Computed values

vacancy-compensated 12.5 cation% Y-doped ZrO2 in the polar Pca21 structure (3.12% of O sites vacant, dopants grouped on neighbouring cation sites), variable-cell relaxation to zero stress, Zr28Y4O62 supercell by r2SCAN (remark: not checked against measurements; the polar phase is strongly distorted) → Hill bulk modulus 200 GPa, Hill shear modulus 87 GPa
Hf0.5Zr0.5O2 in the monoclinic P21/c structure, cation sublattice 12.5% occupied by Nb and 3.12% vacant to compensate the dopant charge, cell and ions relaxed to zero stress, single Zr14Hf13Nb4O64 SQS cell by r2SCAN+rVV10 (remark: not checked against measurements) → Hill bulk modulus 170 GPa, Hill shear modulus 92 GPa
tetragonal (P42/nmc) ZrO2 co-doped with Gd on 12.5% and Ge on 6.25% of the cation sites, with compensating vacancies on 3.12% of the O sites, cell and ions relaxed to zero stress, single Zr26Gd4Ge2O62 SQS cell by r2SCAN+rVV10 (remark: not checked against measurements; the tetragonal cell is distorted, and is tetragonal only on average) → Hill bulk modulus 198 GPa, Hill shear modulus 64 GPa
polar orthorhombic (Pca21) HfO2 with Zr on 25% of the cation sites, stress-free, one quasi-random Hf24Zr8O64 cell by PBEsol (remark: not checked against measurements) → Hill bulk modulus 218 GPa, Hill shear modulus 111 GPa